formula	system	theory	remark	In 1s binding energy shift in the initial-state approximation, relative to the In mean in the pristine film [eV]	change in the atom's initial-state In 1s binding energy on introducing the defect [eV]
InGaZnO4 quenched into the amorphous state at 270 K ps⁻¹	In atom (bonded to 5 O; to 6 O without the defect; 2.79 Å from the defect) at interstitial H (charge +1; as a hydroxyl; nearest metals Ga at 2.4 Å, In at 2.6 Å, In at 2.8 Å, Zn at 2.9 Å and Ga at 3.1 Å)	r2SCAN meta-GGA	not checked against measurements; a learned potential made the glass; without the cell's charged background, about 0.2 eV higher per unit of positive charge; with the core hole its sign may differ	0.05	0.21